Simulation summary

## VSn2LiO6(110) surface (space group P2_1/c)
r2SCAN+U results
E_ads (H2O, metal/metalloid ion site): -1.21 eV
E_ads (NH3, metal/metalloid ion site): -1.06 eV
E_ads(H2O) − E_ads(NH3) on a metal or metalloid ion: -0.15 eV

## VMg2O3(10-12) surface (space group P-3m1)
DFT-r2SCAN results
E_ads (H2O, metal/metalloid ion site): -0.71 eV
E_ads (NH3, metal/metalloid ion site): -0.86 eV
E_ads(H2O) − E_ads(NH3) on a metal or metalloid ion: 0.15 eV

## tetragonal BTO(210) surface (space group P4mm)
DFT-r2SCAN results
E_ads (H2O, metal/metalloid ion site): -0.95 eV
E_ads (NH3, metal/metalloid ion site): -0.75 eV
E_ads(H2O) − E_ads(NH3) on a metal or metalloid ion: -0.20 eV

## V2MnO5(010) surface (space group Cmcm)
r2SCAN+U results
E_ads (H2O, metal/metalloid ion site): -0.96 eV
E_ads (NH3, metal/metalloid ion site): -1.11 eV
E_ads(H2O) − E_ads(NH3) on a metal or metalloid ion: 0.15 eV

## Ti3Ba3O8(100) surface (space group P-1)
r2SCAN+U results
remark: with the H2O split
E_ads (H2O, metal/metalloid ion site): -2.31 eV
E_ads(CO) − E_ads(H2O) on a metal or metalloid ion: 0.51 eV

## copper metavanadate(101) surface (space group P-1)
r2SCAN+U results
E_ads (H2O, metal/metalloid ion site): -0.80 eV
E_ads (NH3, metal/metalloid ion site): -1.10 eV
E_ads(H2O) − E_ads(NH3) on a metal or metalloid ion: 0.30 eV

## NbNiLiO4(110) surface (space group P4_322)
r2SCAN+U results
E_ads (H2O, metal/metalloid ion site): -0.80 eV
E_ads (CO, metal/metalloid ion site): -0.50 eV
E_ads(CO) − E_ads(H2O) on a metal or metalloid ion: 0.30 eV

## scandia(0001) surface (space group R-3c), on: cation
DFT-r2SCAN results
remark: with the H2O split
E_ads (H2O, metal/metalloid ion site): -1.57 eV
E_ads(H2O) − E_ads(NH3) on a metal or metalloid ion: -0.18 eV